DFT results

compound	symmetry	case	functional	calculated Eg^dir [eV]	energy relative to the unstrained structure [meV/atom]	uniaxial normal stress (compression negative) [GPa]
AuCs4HCl2	P2/m	under uniaxial strain of +1.5% in the [010] direction, other dimensions fixed	DFT-HSE06	3.321	0.500	0.241